Computed values

formula, case, method, remark, result
gaseous MoCl4(NCMe)⁻, "quartet, anion of: (acetonitrile)tetrachloromolybdenum", ωB97X-D3(BJ), -, zero-point energy 1.412 eV
non-crystalline InGaZnO4, "In atom (with a share of the trapped electrons; neighbours O at 2.19, 2.25 and 2.28 Å; nearest metal In at 2.80 Å; 1.86 Å from the defect) at an O vacancy (charge 0; the missing O was bonded to 2 In and 1 Ga; nearest metals In at 1.9 Å, In at 1.9 Å, Ga at 3.0 Å, In at 3.1 Å and Ga at 3.5 Å)", LAK ΔSCF on r²SCAN geometries, not checked against measurements; a learned potential made the glass, "In 3d chemical shift in binding energy, referenced to the average of all In sites in the defect-free film -0.15 eV"
amorphous 4:2:3 indium-gallium-zinc oxide, "O vacancy (charge +1; the missing O was bonded to 3 In; nearest metals In at 2.1 Å, In at 2.1 Å, In at 2.5 Å, Zn at 2.9 Å and In at 3.3 Å)", HSE06 on r²SCAN geometries, not checked against measurements; a learned potential made the glass; it may ionize in a larger cell; this form is never the stable one in HSE06, "square root of the second central moment of the full EPR spectrum due to In, Ga and H hyperfine interactions 238.4 mT; rms width of the whole ESR spectrum from In, Ga and H hyperfine coupling with the dominant nucleus omitted 113.8 mT; participation ratio P of the spin distribution (~170-atom cell, whole cell = 1) 0.063"
non-crystalline Al2O3 with 7.2 surface OH groups per square nanometer, "MoO2Cl2 adsorbed on a full inhibitor layer of benzenethiol (bound by PhSH + OH* → C6H5S* + H2O; 2.7 per nm²), less one molecule per cell,, A = 1.11 nm², P = 10 Pa", transition-state theory on ωB97M-V//r²SCAN+rVV10, not checked against measurements; one patch of a glass that a learned potential made; the slab has a lower form; with estimated vibrations, "lg θeq for molecular adsorption at 400 °C, with no reactions considered -4.7"
an adlayer of IrCp on Ir(111), 1.03 nm² cell, rev-vdW-DF2, -, Φ at 3.9 adsorbates per nm² 3.40 eV; average Bader charge per adsorbate at a coverage of 3.9 nm⁻² 0.04 e
"atomic Cl adsorbed on hydroxylated anatase TiO2(001), with 4.7 terminal OH per nm²", surface coverage 0.78 /nm², HSE06-D3//r²SCAN+rVV10, not checked against measurements; the real surface's reconstruction is left out, Ead (negative values indicate attraction to the surface) -0.56 eV; energy of adsorption from half an isolated Cl2 molecule 0.76 eV
gaseous HfCpCl, name: chloro(cyclopentadienyl)hafnium, ωB97M-V without VV10//ωB97X-D3(BJ), not checked against measurements; a ground state's spin is unsure; spin-contaminated, isotropic static electronic polarizability 17.6 Å³
gaseous SiH(NSi2H6), name: (disilylamido)hydridosilicon, binary-encounter-Bethe (BEB) theory on Hartree-Fock orbitals with an ωB97M-V threshold, not checked against measurements, σ_max (total electron-impact ionization) 13.6 Å²; electron energy at the peak of the ionisation cross section 62 eV
Si(110)-Cl surface, "reaction SiH3(g) + Cl* → SiH3Cl(g) (abstraction by a radical) at a surface Si atom, surface supercell of 1.25 nm²", rev-vdW-DF2//r²SCAN+rVV10, not checked against measurements; includes the strain of a crowded layer, "adsorption energy of the reactant before it reacts (negative values mean binding) -0.18 eV; E(separated products) − E(separated reactants) -1.09 eV; pre-desorption reaction energy, from separated reactants to adsorbed products -1.38 eV; E_des (product) 0.29 eV"
unsupported 8-cation-layer HfO2 (101) slab cleaved from the centrosymmetric orthorhombic Pbcn phase, "planes indexed using lattice constants 4.9, 5.7, 5.2 Å, after adsorption of 3 H2O on each face of the 41 Å² cell", r²SCAN+rVV10, the same calculation in HSE06 missed its lab check; sensitive to the arrangement of H; the k-mesh can miss a band edge, ionization energy from the bulk VBM averaged over both surfaces 6.88 eV
B2 RuAl, ruthenium-site manganese (Mn_Ru), DFT (r2SCAN), not checked against measurements, "relaxation volume 1.5 Å³; m_loc (solute) 3.4 μB; change in total magnetic moment due to the defect 1.4 μB; rate of change of formation energy with (001) in-plane biaxial tensile strain -22 meV/%; slope of defect formation energy vs. axial tensile strain, uniaxial stress in the [100] direction -7 meV/%"
aqueous [Cu(C5H7NO4)(H2O)3] complex, "square pyramidal, doublet, ligand bound by 1 amine N and 1 carboxyl O; ligand, in any protonation state: L-glutamate", ωB97M-V/SMD//B3LYP-D4 with no outer waters, -, Cu partial atomic charge (IAO) 1.39 e; intrinsic atomic orbital charge on the L-glutamate ligand -1.49 e; mean IAO charge of the aqua ligands 0.03 e; charge of the most positive hydrogen atom in the intrinsic atomic orbital basis 0.430 e; spin density condensed to the copper atom 0.72
interstitial H in amorphous In-Ga-Zn oxide (In:Ga:Zn = 2:1:2), 161-atom sample no. 5, DFT (r2SCAN), a learned potential made the glass; not checked against measurements; the RPA puts such levels lower in energy; the trap may ionise in a larger cell, "(+1/-1) charge transition level below the conduction band minimum, between the most stable site of each charge state -1.13 eV"
"dried amorphous SiO2, with strained, exposed Si and 1.4 free OH per nm²", "N atom (in C2H6N; bonded to 2 C, and to Si of the surface) of reacted SiH(NMe2)3 (split into C4H13N2Si (on O) and C2H6N (on Si)), coverage 0.69 per nm²", HSE06 ΔSCF on r²SCAN+rVV10 geometries, "not checked against measurements; one small patch, and a learned potential made the glass; the surface is metastable, as it has a lower form; other products may be lower", ΔEB(N 1s) relative to gas-phase 3DMAS (N bound to 2 C and Si) 0.74 eV
AlH2F on the Al/Ir-terminated (110) surface of IrAl, -, detailed balance with unit sticking on rev-vdW-DF2, this method missed its lab check on binding energies; a bond is so stretched that an adsorbate may be little more than its pieces, log10(k_des/s⁻¹) at 200 °C -20.2; log10(k_des/s⁻¹) at 300 °C -13.9; log10(k_des/s⁻¹) at 400 °C -9.4
"loss of one O atom from adsorbed CH3C(CH3)(O)NC(CH3)N to the Cu(111) surface, leaving CH3C(CH3)NC(CH3)N* and O*", -, harmonic transition-state theory on RPBE//rev-vdW-DF2, -, "base-10 logarithm of the forward reaction rate constant in s⁻¹ at 200 °C 4.6; base-10 logarithm of the forward reaction rate constant in s⁻¹ at 300 °C 6.0; base-10 logarithm of the forward reaction rate constant in s⁻¹ at 400 °C 7.1; lg(k_rev/s⁻¹) at 300 °C, site-normalised, unit coverages 3.4"